Simulation summary

Compound & Space group & System & Method & Remark & Result \\
\hline
gas-phase reaction Mo(NtBu)2(Me-amd)2 + NH3 → Mo(NtBu)2(NH2)(Me-amd) + HMe-amd & - & Me-amd: N,N'-dimethylacetamidinato & r²SCAN-D4//PBE0-D3(BJ) & not checked against measurements & enthalpy change of the reaction at 298 K 45.4 kJ/mol \\
gas-phase dissociative ionization e⁻ + Co(CO)2(NO)(CNMe) → Co(CO)2(NO)⁺ + CNMe + 2 e⁻ & - & CNMe: methyl isocyanide & ωB97M-V//ωB97X-D3(BJ) & not checked against measurements; far from the other functionals; spin-contaminated & thermodynamic threshold (T = 0 K) 8.66 eV \\
elemental silicon-I & - & Se on a lattice site paired with an O interstitial defect (Se_{Si}–O_{i}), net charge 0 e & r2SCAN meta-GGA & such values missed their lab check; one k-point can split like atoms by about 0.3 eV; the frozen core may make Si's shifts 10 to 20% too large & Si 2p XPS binding energy shift from the pristine host (initial-state approximation, one atom 1.5 Å away from the defect center) 1.14 eV; initial-state Si 2p core-level binding-energy shift relative to the perfect crystal, averaged over 3 atoms 3.0 Å from the defect center 0.40 eV; initial-state Si 2p core-level binding-energy shift relative to the perfect crystal, averaged over 2 atoms 3.3 Å from the defect center 0.05 eV; initial-state ΔEB(Si 2p) w.r.t. perfect crystal (avg. of 2 atoms at r = 3.6 Å from defect center, lower-valued of 2 site types at this r) 0.10 eV; initial-state Si 2p core-level binding energy shift relative to the pristine crystal for an atom 3.6 Å from the defect center (higher value of 2 inequivalent site types at that distance) 0.51 eV; initial-state Si 2p core-level binding-energy shift relative to the perfect crystal, averaged over 2 atoms 3.8 Å from the defect center -0.14 eV \\
bare Cu(111) & - & F atom (bonded to 3 Cu of the surface; one of 2 alike) of reacted NF3 (split into FN (on Cu) and 2 × F (on Cu)), coverage 1.14 per nm² & RPBE ΔSCF on r²SCAN+rVV10 geometries & not checked against measurements; other products may be lower & F 1s CLS vs. N-bonded F in gas-phase NF3 (WF of the adsorbate-free surface added) -6.97 eV \\
CH3OH adsorbate on TaSi2(10-12), Si-terminated & - & - & RPBE//rev-vdW-DF2 & the same calculation in rev-vdW-DF2 missed its lab check & Ead (negative = bound) -0.04 eV; formation energy E_f with respect to gaseous CH4, H2O and H2 1.24 eV \\
a free-standing (01-12) film of 8 cation layers cut from α (corundum, R-3c) Ga2O3 & - & indexed on a 5.0 × 5.0 × 13.4 Å cell, with 3 H2O taken up on each face per 27 Å² cell & one-shot HSE06 on r²SCAN+rVV10 orbitals and geometries & the same calculation in r2SCAN+rVV10 missed its lab check & specific surface energy (mean of both faces, relative to the crystal and free H2O at 0 K) -0.43 J/m^2; mean H2O uptake energy per molecule, relative to the adsorbate-free film (negative if downhill) -1.008 eV \\
an adlayer of CH3CH(CH2)CH3 on Al-terminated Al3Ta(110) & - & 1.4 nm² cell & RPBE//rev-vdW-DF2 & not checked against measurements; at best metastable in rev-vdW-DF2; may be far too high, as forms that rebuild the surface were set aside & ΔEf per adsorbate at 6.5 nm^-2 vs. CH4(g) and H2(g), mean 5.04 eV \\
BOC(CH3)(CHC(CH3)(O))(a) fragmentation to acac(a) + B(a) on (0001)-oriented ruthenium & - & acac: acetylacetonate & optB88-vdW//rev-vdW-DF2 & not checked against measurements & surface reaction energy ΔE, each adsorbate in its own cell 0.46 eV \\
amorphous SiO2 film surface with an areal OH density of 4.1/nm² & - & trimethylindium adsorbed on a full inhibitor layer of (dimethylamino)trimethylsilane (bound by SiMe3(NMe2) + H* → SiC3H9* + C2H7N; 2.8 per nm²), 1.45 nm² of surface per supercell & transition-state theory on r²SCAN+rVV10 & not checked against measurements; one patch of a glass that a learned potential made; the slab has a lower form; with estimated vibrations & Arrhenius activation energy Ea,des for desorption of the intact molecule, T = 250 °C 0.49 eV; log10(A_des / s⁻¹) for molecular desorption at 250 °C 16.3; 150 °C rate constant for desorption as the intact molecule, as log10(k/s⁻¹) 10.4; 250 °C rate constant for desorption as the intact molecule, as log10(k/s⁻¹) 11.6; 350 °C rate constant for desorption as the intact molecule, as log10(k/s⁻¹) 12.3 \\
reaction cod* → cyclo[CH2CH2CHCHCH2CHCHCH]* + H* on Si-terminated PtSi(011) (axes b < a < c) & - & cod: 1,5-cyclooctadiene & RPBE//rev-vdW-DF2 & - & activation energy from the adsorbed reactant 1.78 eV; TS energy vs. gas-phase reactant 0.77 eV \\
zinc-blende GeSi & No. 216 & P dopant on a Ge site (PGe), ordered structure, +1 charge state & r2SCAN meta-GGA & - & d(P–Si) for the 4 closest Si atoms 2.36 Å; P–Si bond-stretching stiffness for each of the 4 Si atoms closest to P 5.4 eV/Å² \\
reaction Co(iPr-amd)2* → Co(iPr-amd)* + iPr-amd* on Co(0001) & - & iPr-amd: N,N'-diisopropylacetamidinate & rev-vdW-DF2 & DFT didn't follow the whole path & stretched Co-N bond length in the TS geometry (bond breaking) 2.87 Å; imaginary frequency of the transition state (magnitude, rigid slab) 46 cm^-1; net Bader charge of the adsorbate at the transition state -0.85 e; zero-point energy correction to the forward activation energy -0.05 eV \\
amorphous phase of As2Se3 & - & reaction As-Se + H2O → As-OH + H-Se of one molecule with one As-Se bond, at one 2.4 Å bond picked as typical, with the attacked As bonded to 3 Se, and the leaving Se to 1 Se and 1 As at an angle of 97° to the bond & r²SCAN on r²SCAN+rVV10 geometries & barely checked against measurements; a learned potential made the glass; probably about 0.2 eV too low, to judge by coupled cluster on molecules & barrier height ΔE‡ relative to the infinitely separated molecule and glass 1.43 eV; activation energy Ea from the lowest-energy pre-reaction state at the bond 1.77 eV \\
an isolated pair of neutral C and Hg atoms & - & lowest electronic state found, classical scattering by the repulsive part of the potential, by centre-of-mass energy & scalar-relativistic MP2 & not checked against measurements & cross section for momentum transfer at an energy of 100 eV 2.84 Å²; cross section for momentum transfer at an energy of 300 eV 1.70 Å²; cross section for momentum transfer at an energy of 1000 eV 0.857 Å²; cross section for momentum transfer at an energy of 3000 eV 0.398 Å² \\
wurtzite AlN alloyed with B and Gd at 12.5% and 12.5% of the cation sites, respectively & - & zero stress, one Al36B6Gd6N48 special quasirandom structure (SQS), single-domain & r2SCAN meta-GGA & not checked against measurements & stiffness tensor element c11 286 GPa; stiffness tensor element c12 121 GPa; stiffness tensor element c13 118 GPa; stiffness tensor element c33 289 GPa; stiffness tensor element c44 85 GPa \\
hafnium(IV) oxide (HfO2) & - & primary O recoil, monoclinic baddeleyite structure, axes a < b < c, β = 99°, bonded to 4 Hf, 192-atom cell at 0 K, kicked along [1 0.07 0.37], 61° from pointing at a bonded neighbour, on a line that passes 0.9 Å from the O atom 2.8 Å ahead & r²SCAN molecular dynamics & - & peak displacement of the struck atom (29.7 eV recoil) 3.89 Å \\